Calculated properties

the aqueous cleavage of the Si-N bond of Si(NH2)3-NH2 (a cluster model of silicon nitride) by OH⁻, 4 further explicit waters, etchant at 1 mol/L, associative path / LC-ωPBE-D3(BJ)/SMD//B3LYP-D4 (remark: this method missed its lab check; ωB97M-V's Si-N barriers are far below those from measured etch rates) / ΔG‡ at 25 °C (maximum rise in G from the reactants or any prior minimum): 64.8 kJ/mol / log₁₀(k_TST/s⁻¹) per bond (25 °C, [etchant] = 1 M): 1.4
cubic Y₂O₃, vanadium dopant on an Y site, Y site, CN = 6 (O), d_avg = 2.28 Å, M = 0 μB (q = +2), 1 μB (q = +1) / r²SCAN + one-dimensional multiphonon theory with HSE06 coupling (remark: the host also self-traps holes; such values missed their lab check badly, and real capture can be far faster) / hole trapping cross-section at 300 K, direct multiphonon mechanism, trap charge +1 before capture: 1.5e-20 cm²
amorphous InGaZnO_x (In/Ga/Zn molar ratio 2/1/3), O atom (bonded to 1 In and 3 Zn; 2.57 Å from the defect) at interstitial H (charge -1; as H on metal; nearest metals Zn at 1.7 Å, Ga at 1.8 Å, In at 2.6 Å, Ga at 3.0 Å and Zn at 3.0 Å) / r²SCAN (remark: such values missed their lab check; a learned potential made the glass; usually not the lowest form at this charge) / ¹⁷O QCC (C_Q): 3.09 MHz / asymmetry ηQ of the quadrupole coupling tensor: 0.81
gaseous Mo(O)Me, name: methyloxomolybdenum / G0W0@ωB97X-D3(BJ)//ωB97X-D3(BJ) (remark: not checked against measurements) / IE of occupied level 7, numbered from the top with degenerate levels merged: 12.8 eV / IE of occupied level 8, numbered from the top with degenerate levels merged: 13.1 eV / IE of occupied level 9, numbered from the top with degenerate levels merged: 13.2 eV / IE of occupied level 10, numbered from the top with degenerate levels merged: 14.1 eV / IE of occupied level 11, numbered from the top with degenerate levels merged: 14.2 eV / IE of occupied level 12, numbered from the top with degenerate levels merged: 14.3 eV
amorphous In-Ga-Zn oxide (In:Ga:Zn = 1:2:1), In atom (bonded to 5 O at 2.06 to 2.19 Å), defect-free, quenched sample 8 / r²SCAN with semicore states (remark: such values missed their lab check, which had only other elements; a learned potential made the glass) / C_Q(¹¹⁵In): 92 MHz
elementary step (CH₃)₂NNH₂* → CH₃N(CH₂)NH₂* + H* on Cl-covered Mo(110) with 8.0 preadsorbed Cl atoms per nm², slab cell with a surface area of 1.12 nm² / harmonic transition-state theory on r²SCAN+rVV10//rev-vdW-DF2 (remark: the same calculation in rev-vdW-DF2 missed its lab check on clean surfaces' barriers; the layer rearranges into a higher form than its reference, and a lower one may exist; the barrier may be too high, as the path starts above the reactants' lowest state; may be too fast, as any rise to the separated fragments isn't counted) / log10 kf(200 °C) in s⁻¹: 1.9 / log10 kf(300 °C) in s⁻¹: 3.5 / log10 kf(400 °C) in s⁻¹: 4.7
HfB2 in P6/mmm, W migration by the interstitial mechanism / RPBE on r²SCAN geometries (remark: not checked against measurements) / energy cost of the true interstitial over the most stable form, where it replaces a host atom on its site: 0.77 eV
reaction Mo(cyclo[CCHCHCHCHCH])* → Mo* + cyclo[CCHCHCHCHCH]* on Mo/Si-terminated tetragonal MoSi2(110) / r²SCAN+rVV10//rev-vdW-DF2 (remark: this method puts whole depositions too far uphill) / reaction energy with each species adsorbed separately: 1.48 eV
baddeleyite (ZrO₂), nearest-neighbor Cl_O–Y_Zr pair, charge -1, spin 1/2, on the O site with 3 Zr at a mean 2.09 Å, about C1 symmetry, nucleus: Zr with 6 O at 2.09 to 2.29 Å and 1 Cl at 2.46 Å, with the most spin / r²SCAN on HSE06 geometries / spin density integrated over the atom's Voronoi cell: 0.358 electrons
AlN, point defect P_N, spin state with total moment 1 μB for defect charge +3 and 0 μB for defect charge +2 / HISS + one-dimensional multiphonon theory with HSE06 coupling (remark: the same atoms are lower as another defect; the repulsion is overstated; depends on where the coupling is taken; such values missed their lab check badly, and real capture can be far faster) / hole trapping cross-section at 300 K, direct multiphonon mechanism, trap charge +2 before capture: 3.8e-24 cm²
rhombohedral perovskite LaAlO₃, interstitial Br diffusion, path: the lowest for long-range travel, charge +1 / GGA-PBEsol (remark: rough, as the host's stress is far from linear; a rival form or path lies close; an unconfirmed saddle; depends on the cell's size; not checked against measurements) / lowest principal value of the migration dipole tensor, P_saddle − ⟨P_ground⟩ with the ground state averaged over its orientations (positive when it dilates the lattice): -12.9 eV / ΔP2 (ΔP1 ≤ ΔP2 ≤ ΔP3), principal values of the saddle-point elastic dipole minus the orientation-averaged ground-state dipole, positive = expansive: -4.5 eV / largest principal value of the saddle-point elastic dipole tensor relative to the orientationally averaged ground-state dipole tensor (positive for lattice expansion): 16.5 eV
Si–N bond scission by aqueous HF/HCl in the SiN_x model cluster Si(NHSiH₃)₂(NH₂)-NH₂, 3 additional explicit water molecules, 1 M preassociated etchant, associative pathway / ωB97M-V/SMD//B3LYP-D4 (remark: this method missed its lab check; the change with temperature is unreliable; ωB97M-V's Si-N barriers are far below those from measured etch rates) / ΔG‡ at 80 °C (maximum rise in G from the reactants or any prior minimum): 53.8 kJ/mol / log10 of the reaction rate per bond in 1/s from the Eyring equation at 80 °C with the preassociated etchant complex at 1 M: 4.9
initially bare hexagonal La₂O₃(0001) after adsorption of 0.8 HF per nm², 1.20 nm² slab cell / r²SCAN+rVV10 (remark: a rebuilt layer, which a real surface needn't reach) / avg. Bader partial charge prior to modification, surface O binding 1 added H: -1.38 e / ⟨q_Bader⟩ after modification, surface O coordinated by 1 added H: -1.29 e
gaseous SiH2F(NsBu2), name: (di-sec-butylamino)fluorosilane / G0W0@ωB97X-D3(BJ)//ωB97X-D3(BJ) / IE of occupied level 7, numbered from the top with degenerate levels merged: 12.9 eV / IE of occupied level 8, numbered from the top with degenerate levels merged: 13.4 eV / IE of occupied level 9, numbered from the top with degenerate levels merged: 13.8 eV / IE of occupied level 10, numbered from the top with degenerate levels merged: 14.3 eV / IE of occupied level 11, numbered from the top with degenerate levels merged: 14.8 eV / IE of occupied level 12, numbered from the top with degenerate levels merged: 14.8 eV
intermediate of the gas-phase ligand exchange Ni(CH2CHCH2)Cp + Ga(CH3)3 → Ni(CH3)Cp + Ga(CH2CHCH2)(CH3)2, spin multiplicity 1, containing both the breaking and the forming bonds / ωB97X-D3(BJ) / Ni–C distance (bond broken in the reaction): 1.99 Å / MBO(Ni–C) for the bond broken during the reaction: 0.83 / Ga–C distance (bond broken in the reaction): 2.30 Å / MBO(Ga–C) for the bond broken during the reaction: 0.37 / separation of the nickel and carbon atoms between which the reaction forms a bond: 2.00 Å / Mayer bond order of the new Ni–C bond made by the reaction: 0.79
elementary step IrCl(CO)₃* → Ir(CO)₃* + Cl* on Zn-covered Ir(111) with 15.5 preadsorbed Zn atoms per nm², slab cell with a surface area of 1.03 nm² / optB88-vdW//rev-vdW-DF2 (remark: the same calculation in rev-vdW-DF2 missed its lab check on clean surfaces' barriers; it may split as it lands; DFT didn't follow the whole path) / Ea from the adsorbed reactant: 0.18 eV
a-GaZnO (Ga:Zn = 5:1), O atom (of a hydroxyl; neighbours Ga at 1.91 Å (which has 5 O), Ga at 1.95 Å (3 O); H at 1.007 Å; 1.01 Å from the defect) at interstitial H (charge -1; as a hydroxyl; nearest metals Ga at 2.4 Å, Ga at 2.5 Å, Ga at 2.6 Å, Ga at 2.6 Å and Ga at 2.9 Å) / HSE06 ΔSCF on r²SCAN geometries (remark: a learned potential made the glass; metals trap two of the electrons; includes a lasting rearrangement of the glass; without the cell's charged background, about 0.2 eV higher per unit of positive charge) / XPS chemical shift ΔEb of the O 1s level relative to its mean in the defect-free film: 0.92 eV
aqueous species Fe(NH₂OH)₂(H₂O)₄²⁺, octahedral, quintet, ligand bound by 1 O on N and 1 amine N, protonated at O on N and amine N; ligand, in any protonation state: hydroxylamine / ωB97M-V/SMD//B3LYP-D4 with no outer waters / IAO net charge q(Fe): 1.41 e / IAO ligand charge q(NH₂OH), mean per ligand: 0.11 e / average H2O ligand charge (IAO): 0.09 e / most positive H atomic charge (IAO): 0.437 e / spin population ρs(Fe): 3.77
amorphous InGaZnO_x (In/Ga/Zn molar ratio 1/3/6), O atom (bonded to 1 In, 1 Ga and 2 Zn; 3.53 Å from the defect) at an O vacancy (charge 0; the missing O was bonded to 1 Ga and 3 Zn; nearest metals Zn at 1.7 Å, Zn at 1.7 Å, Zn at 1.9 Å, Ga at 2.1 Å and Ga at 3.3 Å) / LAK on r²SCAN geometries (remark: such values missed their lab check; a learned potential made the glass) / ¹⁷O QCC (C_Q): 3.17 MHz
zinc-blende SiC, vanadium at an interstitial site, ground-state configuration along the migration path / GGA-PBEsol (remark: a rival form or path lies close; not checked against measurements) / algebraically smallest eigenvalue of Pij, the elastic dipole tensor, in the +2 charge state with EF at the valence-band edge (positive if the crystal expands): 15.8 eV / middle principal elastic dipole moment at charge +2, Fermi level at VBM (sign convention: positive expands the crystal): 20.0 eV / highest principal component of the elastic dipole tensor, P_max (charge state +2, Fermi level at the valence band maximum, positive for expansion of the host): 20.0 eV
the aqueous oxidation of the Ga-Sb bond of Ga(OH)2(H2O)-SbH2 (a cluster model of GaSb) by Br2, 3 further explicit waters, etchant at 1 mol/L, an alternative to the lowest path found, one-step oxidation / ωB97M-V/C-PCM//B3LYP-D4 (remark: this method missed its lab check; the metal has fewer neighbors than in many solids, so may react far more easily than its film; the metal may hold too few waters; ωB97M-V's barriers on metals are below measured ones) / ΔG‡ at 25 °C (maximum rise in G from the reactants or any prior minimum): 29.5 kJ/mol
bulk ZnSe (F-43m) in which Br substitutes for 6.25% of the Se (N_Br = 1.4×10²¹ cm⁻³), periodic dopants in the neutral charge state, lattice vectors of the r2SCAN-relaxed undoped host, spin-orbit effects omitted / TASK on r²SCAN geometries (remark: the same calculation in HSE06 missed its lab check; the sampled k-points may miss some valleys) / Fermi level relative to the valence band maximum: 3.990 eV / shift of the absorption edge to higher energy: 1.315 eV / electron conductivity effective mass: 0.435 m₀ / intraband plasma frequency: 2.09 eV
2H-WS₂ in P6₃/mmc, nearest-neighbor N_S–V_W pair, 2H, expt. lattice constants, q = 0, Cs defect symmetry / r²SCAN / bond length r(N–S) in the defect centre: 1.814 Å / total spin magnetic moment: 1 μB
clean Cu(111) surface, intact adsorbed Al(OMe)3, adsorbed at a surface density of 1.14 × 10¹⁴ per cm² / r²SCAN on r²SCAN+rVV10 geometries / work function Φ of the adsorbate/substrate system: 4.41 eV
bare Ru(0001), band of the antisymmetric C-H stretch of CH3 bonded to Al (2 modes per cell) at the reacting site after the step AlMe2(OiPr) → AlMe(OiPr)* + Me*, 1.0 nm² cell / rev-vdW-DF2 (remark: the product may have lower forms) / average bond length for the stretching mode: 1.103 Å
Si–N bond cleavage in SiF₃-NHSi(CH₃)₃ (a cluster model of SiCN) by HF₂⁻ in aqueous solution, 1 M etchant, 3 more waters treated explicitly, associative channel / ωB97M-V/SMD//B3LYP-D4 (remark: this method missed its lab check) / relative Gibbs energy of the pre-reactive complex (25 °C, separated reactants as zero): 31.7 kJ/mol / Gibbs free energy at 25 °C of adduct intermediate Int1 referenced to the infinitely separated reactants: -12.9 kJ/mol / Gibbs energy ΔG at 25 °C of transition state 2 (2 hydrogen transfers) referenced to infinitely separated reactants: 7.2 kJ/mol / Gibbs free energy of the second intermediate (adduct) relative to the separated reactants at 25 °C: -16.1 kJ/mol / ΔG(isolated reactants → TS3) at 25 °C with the Si-O bond forming in TS3: -14.2 kJ/mol / Int3 adduct free energy vs. free reactants (25 °C): -47.5 kJ/mol
gas-phase reaction Rh(C₂H₄)(acac) + CH₃OH → RhH(C₂H₄)(CH₃O)(acac), acac: acetylacetonate / PW6B95-D3(BJ)//ωB97X-D3(BJ) (remark: the same calculation in ωB97M-V missed its lab check on activation energies) / enthalpy of the singlet transition state relative to the separated reactants at 298 K: 11.1 kJ/mol
encounter complex in the gas-phase protolytic reaction of Ti(OH)₃F with H₂O yielding Ti(OH)₄ and HF, singlet state / PBE0-D3(BJ)//ωB97X-D3(BJ) (remark: not checked against measurements) / enthalpy relative to the separated reactants at 298 K: -32.7 kJ/mol
Pbcn HfO₂ (010) slab in vacuum (6 cation layers), orientation given for a 4.9 × 5.7 × 5.2 Å bulk cell, each surface carrying 2 adsorbed H₂O per 25 Å² / HSE06 on r²SCAN+rVV10 geometries (remark: not checked against measurements; it may have no barrier to the lower form; sensitive to the arrangement of H; only metastable; the k-mesh can miss a band edge) / IP (surface with the higher vacuum level): 7.51 eV / ionisation energy I measured to the lower of the slab's two vacuum levels: 7.48 eV / electron affinity (E_vac − EC), higher-E_vac face: 1.02 eV / depth of the conduction band minimum below the lower of the two surface vacuum levels: 0.99 eV / calculated E_gap (counting any surface states): 6.49 eV
bare Au(111) surface, ordered monolayer of the sulfonic acid C18H38O3S (R-SO3H → RSO3* + ½ H2, R = octadecyl), grafting density 4.58 molecules/nm², 1 per simulation cell / rev-vdW-DF2 (remark: this kind of calculation missed its lab check; such tilts were far too large; without the herringbone reconstruction) / inclination of the molecular tails to the surface normal: 39 deg
clean C54-TiSi₂(001) slab, surface Ti atom (bonded to 8 Si, and to P of the adsorbate; level with the adsorbate-free surface's top heavy atom) beside reacted PCl3 (split into P (on Si and Ti) and 3 × Cl (on Ti)), adsorbed at a surface density of 0.64 × 10¹⁴ per cm² / r²SCAN ΔSCF on r²SCAN+rVV10 geometries (remark: its lab check passed, but had no case like this; the thin slab distorts; the surface is metastable, as it has a lower form; its calibration, in a metal, may not carry over; other products may be lower) / binding energy of the Ti 2p3/2 photoemission line (zero at the Fermi level, calibrated using one measured line): 453.84 eV
α-cristobalite SiO₂(101) surface with 4.9 single silanol groups per nm², band of the free O-H stretch of hydrogen-bonded OH2 bonded to Mg (one mode per cell) at the reacting site before the step Mg-O-H* + HfCl4 → Mg-O-HfCl3* + HCl (earlier: MgCp2 binds at O-H and loses Cp as CpH, then H2O replaces the grafted group's Cp with OH, releasing CpH), 1.6 nm² per periodic cell / GGA-PBEsol (remark: such values missed their lab check in r2SCAN+rVV10; other bonds also changed, which the equation doesn't show) / harm. freq.: 3741 cm^-1